Calculated properties

According to LDA, CsRbAu2 in P4/mmm has a ΔE_mix vs. Pm-3m CsAu and Pm-3m RbAu of 6.990 meV per atom.